Crystal; Symmetry; Case; Method; Remark; Result
SH/H-terminated Ge(100)-(2×1) (one of each per dimer, all SH on the same side of the dimer row); -; band of the symmetric C-H stretch of CH3 bonded to N (6 modes per cell) at the reacting site after the step S-H* + Hf(NMe2)4 → S-Hf(NMe2)3* + HNMe2, cell area 1.3 nm²; rev-vdW-DF2; the product may have lower forms; harmonic vibrational frequency (intensity-weighted average) 2862 1/cm
HfO₂; Pca2₁, orthorhombic; strontium at the hafnium position paired with strontium at the hafnium position, charge 0, spin 1, about C1 symmetry, nucleus: O with 1 O at 2.07 Å and 4 Hf at 2.16 to 2.27 Å, 2.07 Å from the atom with the most spin; HSE06; the electron may be partly the host's own; "principal component of A(¹⁷O) with the smallest absolute value -11.6 MHz; ¹⁷O principal hyperfine coupling constant (middle by magnitude) -11.7 MHz; largest-magnitude principal value of the ¹⁷O hyperfine tensor -95.5 MHz; core-polarization contribution to the ¹⁷O isotropic hyperfine coupling constant 23.7 MHz"
non-crystalline In-Ga oxide of metal composition In:Ga = 2:1; -; "Ga atom (bonded to 4 O; to 5 O without the defect; 2.89 Å from the defect) at interstitial H (charge -1; as a hydroxyl; nearest metals In at 2.8 Å, In at 2.9 Å, Ga at 2.9 Å, In at 3.0 Å and In at 3.1 Å)"; r2SCAN; "not checked against measurements; a learned potential made the glass; metals trap two of the electrons, and in HSE06 such forms are almost never as stable as charge +1; includes a lasting rearrangement of the glass; without the cell's charged background, about 0.2 eV higher per unit of positive charge; with the core hole its sign may differ"; "Ga 1s XPS binding energy shift (initial-state approximation) referenced to the mean of all Ga sites in the defect-free film 0.22 eV; initial-state ΔBE(Ga 1s) vs. the same atom without the defect -0.30 eV"
adsorbate-free Pd(111); -; O atom (bonded to Mo) of intact adsorbed MoO2Cl2, adsorbed at an areal density of 0.95/nm²; RPBE ΔSCF on r²SCAN+rVV10 geometries; "its lab check passed, but had no case like this; at best metastable, as a reacted form is lower"; EB(O 1s) (EF = 0, calibrated to one experimental line) 529.36 eV
N₂H₄ adsorbed on a (211) rhodium surface already carrying 1.7 acetylacetonate groups per square nanometer; -; 1.78 nm² cell, acac: acetylacetonate; optB88-vdW//rev-vdW-DF2; the same calculation in rev-vdW-DF2 missed its lab check on clean surfaces; E_ads (negative if bound) -1.82 eV
ReF₆ + Al(C₂H₅)₃ → Re(C₂H₅)F₅ + Al(C₂H₅)₂F (gas-phase ligand exchange); -; -; CCSD(T)//ωB97X-D3(BJ); "not checked against measurements; strong spin-orbit coupling is left out"; enthalpy change from reactants to products at 298 K -149.7 kJ/mol
MoO₂F₂ on the (110) surface of molybdenum precovered with 10.7 oxygen atoms per nm²; -; surface cell area 1.12 nm²; rev-vdW-DF2; "the layer rearranges into a higher form than its reference, and a lower one may exist; the layer has a lower arrangement that the search missed"; "q_Bader(ads) -1.44 e; ΔΦ (after minus before adsorption) 0.60 eV; harmonic ν_max of the adsorbate 664 1/cm"
Si₂N₂O; -; primary N recoil, sinoite structure, axes c < b < a, PKA bonded to 3 Si, 200-atom supercell, 0 K, recoil about 3° off [100] and 59° from the nearest bond direction, impact parameter 1.1 Å to the O atom 2.5 Å ahead; r²SCAN molecular dynamics; not checked against measurements; "stored energy of the relaxed damage for a recoil energy of 18.8 eV 10.40 eV; stored energy of the relaxed damage for a recoil energy of 20.6 eV 10.40 eV"
amorphous multicomponent oxide with In, Ga and Zn cations in a mole ratio of 2:1:1; -; "O atom (bonded to 2 In and 1 Ga; 3.79 Å from the defect) at interstitial H (charge -1; as a hydroxyl; nearest metals Zn at 2.4 Å, Zn at 2.4 Å, Ga at 2.8 Å, In at 2.9 Å and Ga at 3.0 Å)"; HSE06 on r²SCAN geometries; "such values missed their lab check; a learned potential made the glass; it may ionize in a larger cell; metals trap two of the electrons, and in HSE06 such forms are almost never as stable as charge +1"; ¹⁷O NMR quadrupolar coupling parameter C_Q 5.49 MHz
amorphous Ga2O3; -; O atom (bonded to 3 Ga at 1.82 to 1.97 Å), defect-free, quenched sample 8; HSE06 on r²SCAN geometries; "such values missed their lab check; a learned potential made the glass"; ¹⁷O NMR quadrupolar coupling parameter C_Q 5.92 MHz
amorphous-phase InGaZnO₄; -; "In atom (with a share of the trapped electrons; neighbours O at 2.12, 2.13, 2.21 and 2.27 Å; nearest metal In at 2.83 Å; 1.78 Å from the defect) at an O vacancy with one H 3.5 Å away (charge -1; as H on metal; the missing O was bonded to 3 In and 1 Ga; the metals nearest to the vacant site are In at 1.6 Å, In at 1.8 Å, In at 2.2 Å, Zn at 3.5 Å and Ga at 3.6 Å)"; r2SCAN; "a learned potential made the glass; metals trap two of the electrons, and in HSE06 such forms are almost never as stable as charge +1"; s-electron gain inside the atomic sphere vs. the same atom with no defect 0.07
fluorinated m-ZrO₂(1̄11) with 18.0 F/nm²; -; "reaction Zr* + F* + C2H6(g) → Zr(C2H5)* + HF(g) at a top Zr atom (originally bonded to 6 F; already out on the surface, 6.4 Å from its lattice site), 1.33 nm² supercell with the surface rebuilt"; ωB97M-V//r²SCAN+rVV10; "not checked against measurements; includes a rearrangement of the surface; the surface has many rebuilt forms, and lower ones may exist; the surface is metastable, as it has a lower form"; ΔE_rxn for the ligand-uptake step 2.26 eV